Calculated properties

the gas-phase dissociative electron attachment e⁻ + AlF3(C2H4) → AlF2(C2H4) + F⁻ was studied in r2SCAN-D4//ωB97X-D3(BJ) (remark: not checked against measurements), where its thermochemical reaction threshold ΔE(0 K) equals 2.77 eV.

An O atom (bonded to 2 In and 1 Ga; 4.00 Å from the defect) at an O vacancy holding one H (charge +1; as H on metal; the missing O was bonded to 1 In and 2 Zn; nearest metals Zn at 1.8 Å, In at 2.0 Å, Zn at 2.8 Å, Zn at 2.9 Å and Zn at 3.0 Å) in amorphous multicomponent oxide with In, Ga and Zn cations in a mole ratio of 1:1:2 was studied in HSE06 on r2SCAN geometries (remark: such values missed their lab check; a learned potential made the glass), where its NQCC C_Q for ¹⁷O equals 5.46 MHz.

Within harmonic transition-state theory on rev-vdW-DF2, the reaction Al(CH3CH(CH2)CH3)Br* → Al(CH3CH(CH2)CH3)* + Br* on Al-terminated γ-TiAl(110) (remark: this method missed its lab check on barriers) is found to have a log10 k_fwd (s⁻¹) at 200 °C of 11.1, a log10 k_fwd (s⁻¹) at 300 °C of 11.3, a log10 k_fwd (s⁻¹) at 400 °C of 11.5 and a log10 of the reverse rate constant in s⁻¹ at 300 °C, per site at unit coverages of 11.9.

An F atom (in F2Si; bonded to Si; one of 2 alike) of reacted SiF2 (turned into F2H2NSi (with NH2 from the slab, on Si)) on β-Si3N4(0001) termination carrying 6.0 NH2 + 6.0 NH per nm² (coverage 0.67 per nm²) was studied in PBEsol ΔSCF on r2SCAN+rVV10 geometries (remark: not checked against measurements; other products may be lower), where its ΔBE(F 1s) vs. F bonded to Si in SiF2(g) equals -3.07 eV.

An O atom (bonded to 3 Ga at 1.89 to 1.96 Å) in amorphous GaZnO_x (Ga/Zn = 2/1) (defect-free, quenched sample 2) was studied in r²SCAN (remark: such values missed their lab check; a learned potential made the glass), where its NQCC C_Q for ¹⁷O equals 4.36 MHz and its asymmetry parameter of the nuclear quadrupole interaction equals 0.42.

Within transition-state theory with Eckart tunneling on PW6B95-D3(BJ)//ωB97X-D3(BJ), the gas-phase silylation Ti(N(CH3)2)3Cp + SiH4 → Ti(N(CH3)2)2(SiH3)Cp + HN(CH3)2 (remark: not checked against measurements) is found to have a log10 k_HPL at 100 °C (k in cm³/molecule/s) of -30.2, a log10 k_HPL at 200 °C (k in cm³/molecule/s) of -26.7, a log10 k_HPL at 300 °C (k in cm³/molecule/s) of -24.4 and a log10 k_HPL at 400 °C (k in cm³/molecule/s) of -22.7.

Within r2SCAN+rVV10//rev-vdW-DF2, *CHNH2 → *NH2 + *CH on the Si-terminated (10-12) facet of TaSi2 (remark: the same calculation in rev-vdW-DF2 missed its lab check; the surface itself rearranges) is found to have a forward activation barrier from the adsorbed reactant of 0.93 eV.

cubic Laves phase Al2La (Fd-3m) (r2SCAN structure) was studied in HSE06 + Boltzmann transport with a constant mean free path (remark: the same calculation in r2SCAN missed its lab check), where its normal Hall coefficient at 295 K (low field, negative for n-type conduction) equals 3.92 ×10⁻¹⁰ m³/C.